Simulation summary

Q: What does harmonic transition-state theory on r2SCAN+rVV10//rev-vdW-DF2 give for the reaction Ir(CH2CH)(acac)* → Ir(acac)* + CH2CH* on Ir(100) (acac: acetylacetonate) (remark: the same calculation in rev-vdW-DF2 missed its lab check on barriers)?
A: The 200 °C forward rate constant, log10(k/s⁻¹) is 6.4, the 300 °C forward rate constant, log10(k/s⁻¹) is 7.8, the 400 °C forward rate constant, log10(k/s⁻¹) is 8.8 and the log10 kb (s⁻¹ per site, unit coverages) at 300 °C is 4.2.

Q: What does harmonic transition-state theory on rev-vdW-DF2 give for the elementary step cyclo[C(CHCH2)CHCHCHCH]* + O* -> cyclo[C(CHCH)CHCHCHCH]* + OH* on the Rh(100) surface (remark: this method missed its lab check on barriers)?
A: The lg(kf/s⁻¹) at 200 °C, site-normalised, unit coverages is 1.5, the lg(kf/s⁻¹) at 300 °C, site-normalised, unit coverages is 3.4, the lg(kf/s⁻¹) at 400 °C, site-normalised, unit coverages is 4.8 and the log10 kb (s⁻¹ per site, unit coverages) at 300 °C is 3.6.

Task: estimate the harmonic transition-state theory on RPBE//rev-vdW-DF2 result for the reaction Mo(N(CH3)2)4* → Mo(CH3NCH2)(N(CH3)2)3* + H* on Si-terminated tetragonal MoSi2(112) precovered with 4.8 I per nm² (surface cell area 1.65 nm²) (remark: includes a transfer of charge that depends on the cell, and is probably overstated; the layer rearranges into a higher form than its reference, and a lower one may exist; may be too fast, as any rise to the separated fragments isn't counted).
Answer: 200 °C forward rate constant, log10(k/s⁻¹) -9.9, 300 °C forward rate constant, log10(k/s⁻¹) -6.0 and 400 °C forward rate constant, log10(k/s⁻¹) -3.2

Task: estimate the harmonic transition-state theory on optB88-vdW//rev-vdW-DF2 result for SiH3CH3(ads) → SiH2CH3(ads) + H(ads) on CoSi2(111) (Si termination, Co precoverage 5.4 nm⁻²) (surface cell area 1.12 nm²) (remark: the same calculation in rev-vdW-DF2 missed its lab check on clean surfaces' barriers; an adsorbed state may be short-lived; it may split as it lands; the saddle has no imaginary mode on a rigid slab).
Answer: 200 °C forward rate constant, log10(k/s⁻¹) 12.5, 300 °C forward rate constant, log10(k/s⁻¹) 12.5 and 400 °C forward rate constant, log10(k/s⁻¹) 12.6

Q: What does harmonic transition-state theory on rev-vdW-DF2 give for the reaction TaCp2N* → TaCpN* + (Cp)* on N-terminated ε-TaN(10-11) (remark: this method missed its lab check on barriers; an adsorbate's ring lies on the surface, and has nearly left its metal)?
A: The 200 °C forward rate constant, log10(k/s⁻¹) is 10.2, the 300 °C forward rate constant, log10(k/s⁻¹) is 10.8 and the 400 °C forward rate constant, log10(k/s⁻¹) is 11.1.

Task: estimate the harmonic transition-state theory on RPBE//rev-vdW-DF2 result for the reaction Al(C2H5)3Cl* + RuCl3* → Al(C2H5)2Cl* + Ru(C2H5)Cl3* on Al/Ru-terminated RuAl(110) (remark: a bond is so stretched that an adsorbate may be little more than its pieces; the barrier may be far too high, as the path may not begin at the reactant's lowest pose; no saddle, as the path falls straight to the products).
Answer: lg(kf/s⁻¹) at 200 °C, site-normalised, unit coverages 9.1, lg(kf/s⁻¹) at 300 °C, site-normalised, unit coverages 9.6 and lg(kf/s⁻¹) at 400 °C, site-normalised, unit coverages 9.9

Task: estimate the harmonic transition-state theory on optB88-vdW//rev-vdW-DF2 result for the elementary step Mo((CH3)3CN)2(N(CH3)2)2(ads) → Mo((CH3)3CN)2(N(CH3)2)(ads) + N(CH3)2(ads) on CO-precovered Mo(110) (9.1 CO nm⁻²) (surface cell area 1.75 nm²) (remark: the same calculation in rev-vdW-DF2 missed its lab check on clean surfaces' barriers; may be too fast, as any rise to the separated fragments isn't counted).
Answer: 200 °C forward rate constant, log10(k/s⁻¹) 12.7, 300 °C forward rate constant, log10(k/s⁻¹) 12.7 and 400 °C forward rate constant, log10(k/s⁻¹) 12.8

Q: What does harmonic transition-state theory on RPBE//rev-vdW-DF2 give for the reaction Ru(C6H6)(chd)* → Ru(cyclo[CCHCHCHCHCH])(chd)* + H* on Ru(10-15) precovered with 5.9 O per nm² (1.69 nm² cell, chd: 1,3-cyclohexadiene) (remark: the layer rearranges into a higher form than its reference, and a lower one may exist; an adsorbate's ring lies on the surface, and has nearly left its metal; the search may have missed a lower arrangement of the layer; may be too fast, as any rise to the separated fragments isn't counted)?
A: The 200 °C forward rate constant, log10(k/s⁻¹) is 8.0, the 300 °C forward rate constant, log10(k/s⁻¹) is 8.9 and the 400 °C forward rate constant, log10(k/s⁻¹) is 9.5.

Q: What does harmonic transition-state theory on optB88-vdW//rev-vdW-DF2 give for the reaction Si2Cl6* → SiCl2SiCl3* + Cl* on Si-terminated C54-TiSi2(111) precovered with 8.8 Cl per nm² (1.36 nm² cell) (remark: the same calculation in rev-vdW-DF2 missed its lab check on clean surfaces' barriers; the surface itself rearranges; the layer rearranges into a lower form than its reference; the layer has a lower arrangement that the search missed; counts from the reactant's rearranged layer; the search may have missed a lower arrangement of the layer; may include a further rebuilding of the surface; may be too fast, as any rise to the separated fragments isn't counted)?
A: The 200 °C forward rate constant, log10(k/s⁻¹) is -8.0, the 300 °C forward rate constant, log10(k/s⁻¹) is -4.4 and the 400 °C forward rate constant, log10(k/s⁻¹) is -1.9.

Q: What does harmonic transition-state theory on RPBE//rev-vdW-DF2 give for CH3NHCH2CH2N(CH3)CH3_ads → CH3N(CH3)CH2CH2NCH3_ads + H_ads on aluminum-terminated Ni2Al3(10-11)?
A: The 200 °C forward rate constant, log10(k/s⁻¹) is 7.2, the 300 °C forward rate constant, log10(k/s⁻¹) is 8.2, the 400 °C forward rate constant, log10(k/s⁻¹) is 9.0, the log10 kb (s⁻¹ per site, unit coverages) at 300 °C is 0.7 and the log10 of the reactive sticking coefficient at 300 °C is -7.9.

Task: estimate the harmonic transition-state theory on rev-vdW-DF2 result for the reaction TiCpCl3* → TiCpCl2* + Cl* on Al-terminated Al3Ti(110) precovered with 5.0 C2H5 per nm² (surface cell area 1.4 nm²) (remark: this method missed its lab check on clean surfaces' barriers; the program warned about an electronic state; the layer rearranges into a higher form than its reference, and a lower one may exist; may be too fast, as any rise to the separated fragments isn't counted).
Answer: 200 °C forward rate constant, log10(k/s⁻¹) 5.7, 300 °C forward rate constant, log10(k/s⁻¹) 6.9, 400 °C forward rate constant, log10(k/s⁻¹) 7.8 and log10(reaction probability per collision from the gas) at 300 °C, site blocking by the layer ignored -6.7

Task: estimate the harmonic transition-state theory on r2SCAN+rVV10//rev-vdW-DF2 result for the dissociation of adsorbed SiH3Br into adsorbed SiH2Br and adsorbed H on the Si-terminated (021) surface of ZrSi2 (c < a < b setting) (remark: the same calculation in rev-vdW-DF2 missed its lab check on barriers).
Answer: 200 °C forward rate constant, log10(k/s⁻¹) 10.7, 300 °C forward rate constant, log10(k/s⁻¹) 11.0, 400 °C forward rate constant, log10(k/s⁻¹) 11.2, log10 kb (s⁻¹ per site, unit coverages) at 300 °C -1.0 and log10 of the reactive sticking coefficient at 300 °C -0.8

Q: What does harmonic transition-state theory on r2SCAN+rVV10//rev-vdW-DF2 give for the reaction HCl* → Cl* + H* on Ru/Si-terminated CsCl-type RuSi(110) precovered with 8.2 Cl per nm² (surface cell area 0.97 nm²) (remark: the same calculation in rev-vdW-DF2 missed its lab check on clean surfaces' barriers; the surface itself rearranges; the layer has a lower arrangement that the search missed; the layer rearranges into a higher form than its reference, and a lower one may exist; the search may have missed a lower arrangement of the layer)?
A: The 200 °C forward rate constant, log10(k/s⁻¹) is 5.2, the 300 °C forward rate constant, log10(k/s⁻¹) is 6.3 and the 400 °C forward rate constant, log10(k/s⁻¹) is 7.1.

Q: What does harmonic transition-state theory on r2SCAN+rVV10//rev-vdW-DF2 give for the Si2H6* → 2 SiH3* reaction on the mixed cobalt/silicon-terminated CoSi(100) carrying 3.4 CO nm⁻² (surface cell area 1.17 nm²) (remark: the same calculation in rev-vdW-DF2 missed its lab check on clean surfaces' barriers; it may split as it lands; the slab's lower magnetic state isn't used)?
A: The 200 °C forward rate constant, log10(k/s⁻¹) is 6.5, the 300 °C forward rate constant, log10(k/s⁻¹) is 7.4 and the 400 °C forward rate constant, log10(k/s⁻¹) is 8.1.

Q: What does harmonic transition-state theory on RPBE//rev-vdW-DF2 give for the reaction CHCCHCHC* → CCHCHC* + CH* on Pt(111) (remark: the saddle has no imaginary mode on a rigid slab)?
A: The 200 °C forward rate constant, log10(k/s⁻¹) is -1.2, the 300 °C forward rate constant, log10(k/s⁻¹) is 1.3, the 400 °C forward rate constant, log10(k/s⁻¹) is 3.1 and the log10 kb (s⁻¹ per site, unit coverages) at 300 °C is 0.3.

Q: What does harmonic transition-state theory on rev-vdW-DF2 give for the reaction SiHCl3* → SiCl3* + H* on Si-terminated PtSi(011) (axes b < a < c) precovered with 3.8 CH3 per nm² (surface cell area 1.58 nm²) (remark: this method missed its lab check on clean surfaces' barriers; may be too fast, as any rise to the separated fragments isn't counted)?
A: The 200 °C forward rate constant, log10(k/s⁻¹) is 10.3, the 300 °C forward rate constant, log10(k/s⁻¹) is 10.6, the 400 °C forward rate constant, log10(k/s⁻¹) is 10.8 and the log10(reaction probability per collision from the gas) at 300 °C, site blocking by the layer ignored is -1.5.

Q: What does harmonic transition-state theory on RPBE//rev-vdW-DF2 give for the reaction Sc(CH3NC(CH3)NCH2)Cp2* → ScCp2* + CH3NC(CH3)NCH2* on Sc/Si-terminated ScSi(010) (axes c < a < b) (remark: an adsorbate's ring lies on the surface, and has nearly left its metal; only an estimate, as no saddle converged)?
A: The 200 °C forward rate constant, log10(k/s⁻¹) is 3.8, the 300 °C forward rate constant, log10(k/s⁻¹) is 5.4 and the 400 °C forward rate constant, log10(k/s⁻¹) is 6.5.

Q: What does harmonic transition-state theory on r2SCAN+rVV10//rev-vdW-DF2 give for CH3CCH* → CH3CC* + H* over the clean Al-terminated D023-ZrAl3(110) surface (remark: the same calculation in rev-vdW-DF2 missed its lab check on barriers)?
A: The 200 °C forward rate constant, log10(k/s⁻¹) is -5.9, the 300 °C forward rate constant, log10(k/s⁻¹) is -2.6, the 400 °C forward rate constant, log10(k/s⁻¹) is -0.2, the log10 kb (s⁻¹ per site, unit coverages) at 300 °C is 4.7 and the log10 of the reactive sticking coefficient at 300 °C is 0.0.

Task: estimate the harmonic transition-state theory on rev-vdW-DF2 result for the CH3CHCHC* → CH2CHCHC* + H* step on a η2-CuAl(001) slab with Al/Cu termination, Miller indices referred to axes b < c < a (remark: this method missed its lab check on barriers).
Answer: 200 °C forward rate constant, log10(k/s⁻¹) 3.1, 300 °C forward rate constant, log10(k/s⁻¹) 4.8, 400 °C forward rate constant, log10(k/s⁻¹) 6.0 and log10 kb (s⁻¹ per site, unit coverages) at 300 °C 4.0

Task: estimate the harmonic transition-state theory on optB88-vdW//rev-vdW-DF2 result for the reaction Al(N(CH3)2)2(EtCp)* → Al(N(CH3)2)2* + (EtCp)* on Al/Co-terminated CoAl(110) (remark: the same calculation in rev-vdW-DF2 missed its lab check on barriers; an adsorbate's ring lies on the surface, and has nearly left its metal).
Answer: 200 °C forward rate constant, log10(k/s⁻¹) 9.6, 300 °C forward rate constant, log10(k/s⁻¹) 10.3 and 400 °C forward rate constant, log10(k/s⁻¹) 10.9

Q: What does harmonic transition-state theory on rev-vdW-DF2 give for Al(N(CH3)2)Cl* decomposition to AlCl* and N(CH3)2* on the Al termination of NiAl(100) (remark: this method missed its lab check on barriers)?
A: The 200 °C forward rate constant, log10(k/s⁻¹) is 4.9, the 300 °C forward rate constant, log10(k/s⁻¹) is 6.4, the 400 °C forward rate constant, log10(k/s⁻¹) is 7.5 and the log10 kb (s⁻¹ per site, unit coverages) at 300 °C is 4.7.

Task: estimate the harmonic transition-state theory on r2SCAN+rVV10//rev-vdW-DF2 result for the reaction Hf(NH2)CpCl3* + H* → Hf(NH2)CpCl2* + HCl* on Hf/N-terminated HfN(100) (remark: the same calculation in rev-vdW-DF2 missed its lab check on barriers; a reactant or product has no intact minimum).
Answer: lg(kf/s⁻¹) at 200 °C, site-normalised, unit coverages -25.4, lg(kf/s⁻¹) at 300 °C, site-normalised, unit coverages -18.7 and lg(kf/s⁻¹) at 400 °C, site-normalised, unit coverages -13.9

Q: What does harmonic transition-state theory on RPBE//rev-vdW-DF2 give for the elementary step CH2C(CH2)NCH* → CH2C(CH2)N* + CH* over (Ni,Si)-terminated NiSi(010) indexed with b < a < c (remark: the saddle has no imaginary mode on a rigid slab)?
A: The 200 °C forward rate constant, log10(k/s⁻¹) is 3.0, the 300 °C forward rate constant, log10(k/s⁻¹) is 4.8, the 400 °C forward rate constant, log10(k/s⁻¹) is 6.1 and the log10 kb (s⁻¹ per site, unit coverages) at 300 °C is -1.3.

Task: estimate the harmonic transition-state theory on RPBE//rev-vdW-DF2 result for the reaction SiH3N(C(CH3)(NCH(CH3)2))(CH(CH3)2)* → iPr-amd* + SiH3* on Ni-terminated δ-Ni2Si(100) (axes b < a < c) (iPr-amd: N,N'-diisopropylacetamidinate) (remark: a lower, chelated state may have been missed; it probably has a faster way to split).
Answer: 200 °C forward rate constant, log10(k/s⁻¹) -0.4, 300 °C forward rate constant, log10(k/s⁻¹) 1.8 and 400 °C forward rate constant, log10(k/s⁻¹) 3.4

Q: What does harmonic transition-state theory on RPBE//rev-vdW-DF2 give for the reaction Al(CH3CH(CH2)CH3)(Cp)* → Al(Cp)* + CH3CH(CH2)CH3* on Al-terminated γ-TiAl(110) (remark: no saddle, as the path falls straight to the products)?
A: The 200 °C forward rate constant, log10(k/s⁻¹) is 11.2, the 300 °C forward rate constant, log10(k/s⁻¹) is 11.4, the 400 °C forward rate constant, log10(k/s⁻¹) is 11.5 and the log10 kb (s⁻¹ per site, unit coverages) at 300 °C is 7.6.